First-principles data

[r2SCAN+rVV10] rhombohedral Np3Rb4SbTe8 [R-3m]: volume = 38 Å³/atom
[r2SCAN meta-GGA] tetragonal Sn3AlPt4Y2 [P-4m2]: interband ε2 (0.5 eV) = 60, interband ε2 (0.75 eV) = 33, interband ε2 (1 eV) = 28, interband ε2 (1.25 eV) = 19, interband ε2 (1.5 eV) = 15, interband ε2 (2 eV) = 8.8
[r2SCAN+rVV10] orthorhombic La2CaS4 [Pnma]: volume = 27 Å³/atom
[r2SCAN meta-GGA] rhombohedral Ta3TiMg4N8 [R-3m]: theoretical band gap with spin-orbit coupling = 0.00 eV
[HSE06 hybrid DFT] monoclinic ZnK2PH [P21/m]: theoretical band gap = 2.7 eV
[r2SCAN+U] orthorhombic MnLa3SrLiO8 [Amm2]: formation energy = -3.2 eV/atom
[r2SCAN meta-GGA] tetragonal MnHf4 [I4/m]: mean Bader charge (Hf) = 0.41 e, mean Bader charge (Mn) = -1.63 e
[r2SCAN meta-GGA] trigonal RuCoLaO6 [P312]: mean spins with what they induce (Co) = 0.28 μB, mean spins with what they induce (Ru) = 2.27 μB
[r2SCAN+rVV10 shifted to the HSE06 gap] triclinic C20H16Cu2N4O21V8 [P-1]: refractive index at long wavelengths = 2.04, electronic permittivity = 4.17, refractive index at 589 nm = 2.36, birefringence at long wavelengths = 0.268, birefringence at 589 nm = 0.898, onset of direct absorption at 1 per μm = 2.02 eV
[r2SCAN+rVV10] orthorhombic HgYTlS3 [Cmcm]: nearest neighbours (Hg–S) = 2.37 Å, nearest neighbours (Y–S) = 2.74 Å, nearest neighbours (Tl–S) = 2.98 Å
[r2SCAN meta-GGA] hexagonal Ga3Cu2Sr [P6/mmm]: mean Bader charge (Sr) = 1.32 e, mean Bader charge (Cu) = -0.31 e, mean Bader charge (Ga) = -0.24 e
[r2SCAN meta-GGA] monoclinic InCuSr [C2/m]: elastic constant (C46) = 5.6 GPa
[r2SCAN meta-GGA] rhombohedral Ga6PtRhBa2 [R-3m]: shear modulus = 40.6 GPa, Young's modulus = 104 GPa, Poisson ratio = 0.28, density = 7.42 g/cm³, hydrostatic bulk modulus = 78.5 GPa, universal anisotropy index = 1.0
[r2SCAN meta-GGA] rhombohedral Ga4PdRu2La [R-3m]: resistivity times mean free path along worst axis = 31.0 ×10⁻¹⁶ Ω m²
[r2SCAN meta-GGA] rhombohedral Ni15Co2La2 [R-3m]: volume = 13 Å³/atom
[r2SCAN meta-GGA] orthorhombic Y(CO3)(OH): field gradient Vzz (Y) = -11.1 ×10²¹ V/m², field gradient's asymmetry (Y) = 0.20, field gradient Vzz (H) = 4.10 ×10²¹ V/m², field gradient's asymmetry (H) = 0.03, quadrupole coupling size (H) = 0.284 MHz, highest NQR line (H) = 0.215 MHz